| Crystal | Symmetry | Case | Theory | Remark | Result |
|---|---|---|---|---|---|
| baddeleyite-type HfO2 | - | calcium–niobium complex (Ca_Hf–Nb_Hf), charge -2, spin 1/2, about C1 symmetry, nucleus: O with 1 Nb at 2.03 Å and 2 Hf at 2.06 to 2.11 Å, 2.03 Å from the atom with the most spin | PBEsol on HSE06 geometries | - | isotropic ¹⁷O hyperfine coupling a 3.53 MHz; axial ¹⁷O hyperfine coupling b (A∥ = a + 2b) -3.53 MHz; net spin on the atom (in its Voronoi cell) 0.037 electrons |
| gas-phase protolysis Si(CH3)(N(CH3)2)(OCH3)2 + CH3OH → Si(N(CH3)2)(OCH3)3 + CH4 | - | - | ωB97X-D3(BJ) | - | Si-O distance (new bond in the first product) 1.63 Å; Si-O Mayer bond order (new bond in the first product) 1.21; Hirshfeld charge on the Si in the first product 0.53 e; H-C distance (new bond in the second product) 1.10 Å; H-C Mayer bond order (new bond in the second product) 1.00 |
| zircon-type ZrSiO4 | - | nitrogen–yttrium complex (N_O–Y_Zr), charge 0, spin 1, about Cs symmetry, nucleus: Y with 7 O at 2.20 to 2.38 Å and 1 N at 2.69 Å, part of the defect, 2.69 Å from the atom with the most spin | PBEsol on HSE06 geometries | - | net spin on the atom (in its Voronoi cell) 0.014 electrons |
| Co | P6_3/mmc | in hydrostatic tension | GGA-PBEsol | past the first instability in PBEsol | hydrostatic tensile stress (at 20% mean linear strain) 35.8 GPa |
| zinc-blende BN | - | iron replacing boron, charge 0, spin 5/2, about Td symmetry, nucleus: Fe with 4 N at 1.81 Å, part of the defect and with the most spin | HSE | - | net spin on the atom (in its Voronoi cell) 3.939 electrons; net s spin on the atom (in its PAW sphere) 0.016 electrons; net p spin on the atom (in its PAW sphere) 0.186 electrons; net d spin on the atom (in its PAW sphere) 3.688 electrons |
| Nb(110) with 3.3×10¹⁴ cm⁻² Cl adsorbed on the terrace | - | etch step *NbCl3 + *Cl → NbCl4(g) (the Nb is an adatom, and takes Cl from the terrace), 1.23 nm² cell | r2SCAN+rVV10 | the saddle may be that of another motion | zero-point correction to the activation barrier -0.01 eV |
| the reaction cyclo[CH(O)CHCHCHCHCH]* → C6H6* + O* on W(110) | - | - | harmonic transition-state theory on r2SCAN+rVV10//rev-vdW-DF2 | the same calculation in rev-vdW-DF2 missed its lab check on barriers | log10 of the forward rate constant in s⁻¹ (200 °C) 10.9; log10 of the forward rate constant in s⁻¹ (300 °C) 11.3; log10 of the forward rate constant in s⁻¹ (400 °C) 11.6; log10 of the backward rate constant in s⁻¹ (300 °C, per site at unit coverages) -7.1 |
| antipolar Pbca phase of ZrO2 with Sr and Ta substituted on 6.25% and 12.5% of the cation sites, respectively | - | stress-free, one quasi-random Zr26Ta4Sr2O64 cell | r²SCAN | not checked against measurements | energy relative to the polar Pca21 phase -5.2 meV per formula unit |
| diffusion of the pair of substitutional Cl and a vacancy on Co sites along the coincidence interface of Si-terminated CoSi2(111) with β-Si3N4(0001) | - | matched at 4:1 surface cells, rotated by 0°, Si3N4 strained by -1.2% and -1.2% | GGA-PBEsol | the same calculation in r2SCAN missed its lab check; an idealized interface; depends on the coverage, as the cell is narrow | migration barrier (along [-101]) 2.55 eV; migration barrier (along [1-21]) 2.55 eV |
| the aqueous cleavage of the Si-N bond of SiF3-NHSi(NH2)3 (a cluster model of silicon nitride) by acid hydrolysis with H3O⁺ | - | 3 further explicit waters, etchant at 1 mol/L, associative path | PBE0-D3(BJ)/SMD//B3LYP-D4 | this method missed its lab check; the change with temperature is unreliable; ωB97M-V's Si-N barriers are far below those from measured etch rates | log10 of the Eyring rate per bond in s⁻¹ (80 °C, 1 mol/L of etchant) 9.0; log10 of the Eyring rate per bond in s⁻¹ (160 °C, 1 mol/L of etchant) 9.6 |
| A-La2O3 | - | barium replacing lanthanum | r²SCAN | - | Bader charge of the Ba atom (defect charge +1) 1.52 e; Bader charge of the Ba atom (defect charge -1) 1.50 e |
| Co substituting for Mo at the (211) twin boundary in C11b MoSi2 | - | substituting on the most compressed Mo site, one solute atom per 0.85 nm² | r²SCAN | not checked against measurements | segregation energy from a substitutional site in bulk MoSi2 (negative if bound) -0.43 eV |